Calculated properties

Formula	Symmetry	Method	Remark	Calculated E_gap [eV]
BiNiLaBaO6	Cm, no. 8	r2SCAN meta-GGA	doubtful: so small a gap may close between the k-points	0.0